DFT results

When H2Mg2SiO5 [Imm2, orthorhombic] (+2% isotropic strain within the (001) plane) is calculated with r²SCAN, the calculated direct band gap is 5.292 eV.
We ran GW (G0W0@PBE) on BaPbZr2O6 [P4/mmm] and found that its calculated direct band gap is 4.503 eV.
When HgZnSn2O6 [R3] (+2.4% biaxial strain in the (0001) plane) is calculated with HSE06@PBE, the calculated direct band gap is 1.865 eV.
We ran HSE06@PBE on SrCaO2 [R-3m] and found that its calculated direct band gap is 5.464 eV.
When InGaP2 [P3m1] is calculated with GLLB-SC, the calculated direct band gap is 1.284 eV. When Ga0.5In0.5P (alloy, F-43m) is measured, the band gap is 1.9 eV (298 K, direct, random alloy (disordered Ga/In)).
We ran HSE06 on ordered Sc0.75Ga0.25N [Pm-3m, cubic] and found that its calculated direct band gap is 0.473 eV.
We ran PBEsol on cubic gallium monophosphide (ε_[110] = -1%, uniaxial) and found that its calculated direct band gap is 1.753 eV. Experiment gives unstrained GaP (F-43m) a smallest direct gap of 2.78 eV (298 K, at zone centre).
We ran PBEsol on tetragonal thallium indium selenide [I4/mcm, tetragonal] and found that its calculated direct band gap is 0.326 eV. Measurements on TlInSe2 (I4/mcm) find a smallest direct gap of 1.36 eV (TlSe type, single crystal, forbidden direct transition fit, optical absorption).
When ordered Sn0.75Si0.25O2 [C2/m, monoclinic] (+0.5% isotropic strain within the (001) plane) is calculated with PBE, the calculated direct band gap is 1.194 eV.
When Ga2Al2SiO8 [Cm] (-0.75% biaxial strain in the (001) plane) is calculated with HSE06@PBE, the calculated direct band gap is 5.456 eV.
We ran HSE06 on Ba2ZnH6 [I4/mmm, tetragonal] (fixed Pb2ZnH6 cell) and found that its calculated direct band gap is 2.191 eV.
We ran PBE on LuGaAl2O6 [R3, rhombohedral] (-1.2% isotropic strain within the (10-10) plane) and found that its calculated direct band gap is 4.002 eV.
We ran HSE06 on PbZnSe2 [P-6m2] and found that its calculated direct band gap is 0.607 eV.
We ran HSE03 on tetragonal palladium monosulfide and found that its calculated direct band gap is 0.855 eV. Measurements on it find a band gap of 1.6 eV (approximate, n-type).
We ran HSE06@PBE on ilmenite-type lithium metaarsenate and found that its calculated direct band gap is 5.691 eV.
We ran r²SCAN on ordered GaP0.5As0.5 [P3m1, trigonal] and found that its calculated direct band gap is 1.148 eV. In the lab, GaP0.5As0.5 (alloy, F-43m) shows a smallest direct gap of 2.04 eV (polycrystal, 1e+17 carriers per cm³, 300 K, electroreflectance).